First-principles data

crystal	space group	case	functional	result	observed
ScMn<sub>2</sub>Al<sub>5</sub>	I4/mmm	biaxial ε<sub>∥</sub> = +0.8%, (001) plane	DFT-r2SCAN	magnetic moment 0.00 μB/atom	-
Ga<sub>4</sub>AlP<sub>3</sub>Sb<sub>2</sub>	Imm2	-	PET-MAD-S 1.6 (machine-learned potential)	elastic Debye temperature 341.9 K	-
PtGa	R-3m	-	DFT-HSE06	calculated band gap 0.00 eV	PtGa (B20, P213): band gap = 0 eV (a metal, no gap)
MoReTe4	Pmmn	-	TM	calculated band gap 0.00 eV	-